First-principles data

DFT (PBEsol) predicts that Sc2S2Se (#71) has a cell volume per atom of 22 A^3/atom.
DFT (r2SCAN) gives CoNi2Si2 (#139) a cell volume per atom of 12 A^3/atom.
DFT (PBEsol) gives Ta4ZnGaC2 (#187) a cell volume per atom of 14 A^3/atom.
DFT (PBEsol) gives InGa3PNBi2 (#25) a cell volume per atom of 23 A^3/atom.